DFT results

a-InGaZnO$_4$ obtained at a quenching rate of 3 K ps⁻¹, In atom (bonded to 5 O at 2.02 to 2.26 Å) (the higher in coupling of 2 such), defect-free, quenched sample 5 by DFT-r2SCAN (remark: such values missed their lab check, which had only other elements; a learned potential made the glass; the sign means little, as η is near 1) → ¹¹⁵In quadrupole coupling C_Q (eQV_zz/h) 193 MHz, EFG asymmetry parameter η 0.96